Calculated properties

Formula & Space group & System & Theory & O vacancy's donor level below the conduction-band bottom [eV] & Defect's deepest level, from the nearer band edge [eV] \\
\hline
HfZrO4 & Cmmm & O vacancy & r²SCAN, against HSE06's band edges & 1.20 & 1.84 \\